formula	case	functional	remark	result
formation of Rh(acac)* and acac* from Rh(acac)2* on Rh(111)	acac: acetylacetonate	r2SCAN+rVV10//rev-vdW-DF2	this method puts whole depositions too far uphill; the slab's lower magnetic state isn't used	ΔE_rxn (species adsorbed separately) 0.98 eV
clean Co(0001) surface	Mo atom (bonded to 5 Cl, and to 4 Co of the surface) of intact adsorbed MoCl5, areal coverage of 1.19 per square nanometer	PBEsol ΔSCF on r2SCAN+rVV10 geometries	not checked against measurements; at best metastable, as a reacted form is lower; about the mean of a spin-split line; may include a change of magnetic state; less sure for a transition metal in a compound	Mo 3d5/2 binding energy plus the adsorbate-free surface's work function minus the 3d5/2 binding energy of Mo bonded to 6 C in gaseous molybdenum hexacarbonyl -1.32 eV
Al interstitial in a-ZrSiO4	net charge +1, mean of the cells	r²SCAN	not checked against measurements; a learned potential made the glass; charge or spin leaves the guest in some cells; an electronic state is unsure	energy barrier to migrate 10 Å from the most stable site 3.48 eV
adsorbate-free Ge(001)-(2×1)	reaction SiH2Cl2(g) → SiHCl2* + H* (dissociative adsorption) at the two atoms of one dimer (bare Ge and bare Ge), in-plane supercell area 2.56 nm²	r2SCAN+rVV10	-	ZPE contribution to the surface reaction barrier Ea, referenced to the adsorbed reactant -0.05 eV; ZPE(TS) − ZPE(separated reactants) -0.04 eV; change in the pre-reaction adsorption energy on including ZPE 0.01 eV; change in zero-point energy from the separated reactants to the product 0.00 eV
reaction cyclo[CH2CH2CH2CHCH]* → cyclo[CH2CH2CHCHCH]* + H* on Si-terminated C49-TiSi2(021) (axes a < c < b)	-	optB88-vdW//rev-vdW-DF2	the same calculation in rev-vdW-DF2 missed its lab check	forward activation barrier from the adsorbed reactant 1.26 eV; Ea,app (from the gas-phase reactant) 0.03 eV
(10-10)-oriented wurtzite ZnO with 1.5 HBr/nm² adsorbed on a previously adsorbate-free surface	reaction HBr(g) → HBr(surface, split or whole), 1.34 nm² slab cell	rev-vdW-DF2//r2SCAN+rVV10	not checked against measurements	ΔEr averaged over coverage from 0 to this value -2.31 eV; interval-averaged reaction energy (coverage from 0.7/nm² to the current coverage) -2.45 eV
amorphous AlN	one He atom, at one cell's lowest site, centred 2.47 Å from the nearest atom of the undisturbed glass, closest contact He to Al 2.49 Å	rev-vdW-DF2 on r2SCAN+rVV10 geometries	not checked against measurements; a learned potential made the glass	solution energy (relative to the free gas, negative if bound) 0.30 eV
gas-phase EI fragmentation BHI2 + e⁻ → [BI2]⁺ + H + 2e⁻	-	r2SCAN-D4//ωB97X-D3(BJ)	not checked against measurements	thermochemical threshold at 0 K 10.98 eV
reduced-density amorphous InGaZnO4 (ρ = 4.75 g cm⁻³)	O atom (bonded to 2 Ga and 1 Zn at 1.85 to 2.08 Å), undefected host, quenched structure no. 6	r²SCAN	such values missed their lab check; a learned potential made the glass	¹⁷O C_Q 4.85 MHz; asymmetry parameter η of the electric field gradient tensor 0.57
gas-phase reaction SiH2Cl2 → SiHCl + HCl	-	optB88-vdW//PBE0-D3(BJ)	the same calculation in ωB97M-V missed its lab check on main-group barriers; the saddle lies below the separated products	activation enthalpy at 298 K (one step) 257.3 kJ mol⁻¹
amorphous 4:2:3 indium-gallium-zinc oxide	O atom (bonded to 1 In, 2 Ga and 1 Zn; 2.97 Å from the defect) at an O vacancy holding one H (charge -1; as H on metal; the missing O was bonded to 1 In, 1 Ga and 2 Zn; nearest metals In at 1.4 Å, In at 2.1 Å, In at 2.1 Å, Zn at 3.0 Å and Ga at 3.4 Å)	LAK on r2SCAN geometries	such values missed their lab check; a learned potential made the glass; metals trap two of the electrons, and in HSE06 such forms are almost never as stable as charge +1	¹⁷O C_Q 2.57 MHz
stack of monoclinic HfO2(010) between TiN(001) electrodes with 3.7 more O per nm²	interface no. 1	r²SCAN	one small model of the interface; the same calculation in HSE06 failed its lab check on electron barriers	hole Schottky barrier height at the metal/oxide interface 2.87 eV
Ti-doped t-HfO2 (P42/nmc, 6.25% Ti on cation sites)	film constrained in plane to the (111) net of the polar phase, biaxially strained by +1%, own lowest-energy orientation, alloy modeled by one Hf30Ti2O64 SQS	LDA	not checked against measurements; the tetragonal cell is distorted, and is tetragonal only on average	shortest axis of the pseudocubic unit cell 4.982 angstrom; pseudocubic lattice parameter bpc, with apc ≤ bpc ≤ cpc 5.018 angstrom; longest pseudocubic lattice parameter 5.126 angstrom
fourth transition state in the aqueous cleavage of the Si-N bond of Si(NH2)(OH)2-NH2 (a cluster model of silicon nitride) by water	3 further explicit waters, in pure water, associative path; at this point: Si-N breaks	B3LYP-D4/C-PCM	-	length of the Si–N bond to the leaving group 2.511 angstrom; imaginary-mode frequency νi (magnitude) 148 1/cm
4H-carborundum	In dopant on a C site, 4H, C(h) site, charge state +2, 3 unpaired electrons, free-carrier scattering neglected, directionally averaged	PBEsol (partly with r2SCAN force constants) + T-matrix and Boltzmann transport	the same calculation in r2SCAN missed its lab check on dopants that give free carriers; the defect's scattering is probably a little low; leaves out scattering by the defect's spin or reorientation; from a small supercell, whose images affect the defect strongly	lattice thermal conductivity at 300 K for a defect concentration of 1 × 10¹⁷ cm⁻³ 423 W/(m K); phonon thermal conductivity at 300 K and a defect density of 1 × 10¹⁸ cm⁻³ 406 W/(m K); κL at 300 K with 1 × 10¹⁹ defects/cm³ 318 W/(m K); lattice thermal conductivity κL (300 K, 1e20 defects/cm³) 137 W/(m K)
amorphous Al2O3 with 7.2 OH per nm²	reaction [C4H9O3P]H* + Hf(NMe2)4 → [C4H9O3P]Hf(NMe2)3* + HNMe2 (Hf(NMe2)4 = tetrakis(dimethylamido)hafnium) at a full inhibitor layer of butylphosphonic acid (bound by BuPO3H2 + OH* → PC4H10O3* + H2O; 5.4 per nm²), 1.11 nm² cell	rev-vdW-DF2//r2SCAN+rVV10	not checked against measurements; one patch of a glass that a learned potential made; the reference layer relaxed to a lower form; the slab has a lower form; the top may be a constrained point on the way into the layer	apparent activation energy relative to the separated reactants 0.44 eV